First-principles data

With PBE+D3(BJ), we obtain for monoclinic Sn4S5Se3 in Pm, No. 6 (constrained to the Mo4S5Se3 lattice) a density of states within about 0.4 eV of the Fermi level of 0.361 states/eV per atom.
With r2SCAN, we obtain for monoclinic GaInTeSe in P2/m, No. 10 (under 1 GPa) a density of states within about 0.4 eV of the Fermi level of 0.346 states/eV per atom.
Calculations on orthorhombic W3Ta2Ge2Si8 in Fmm2, No. 42 (+1% (001) biaxial strain) with optB88-vdW yield a density of states within about 0.4 eV of the Fermi level of 0.259 states/eV per atom.
Calculations on spinel Ti2MgO4 (-1% (001) biaxial strain) with PBEsol yield a density of states within about 0.4 eV of the Fermi level of 0.563 states/eV per atom, a spin polarisation near the Fermi level of 5.49 % and a largest spin moment on one atom of 0.108 μB.
Calculations on rhombohedral Au2O3I in R-3m, No. 166 (under 4 GPa) with PBEsol yield a density of states within about 0.4 eV of the Fermi level of 0.706 states/eV per atom.
Calculations on trigonal Sn6C5Ge in P3m1, No. 156 with r2SCAN+rVV10 yield a density of states within about 0.4 eV of the Fermi level of 0.157 states/eV per atom.
Calculations on trigonal MoTiS3Se in P3m1, No. 156 with LDA yield a density of states within about 0.4 eV of the Fermi level of 0.315 states/eV per atom.
Calculations on monoclinic Si8C3Ge5 in Cm, No. 8 with GFN1-xTB (tight binding) yield a density of states within about 0.4 eV of the Fermi level of 0.188 states/eV per atom.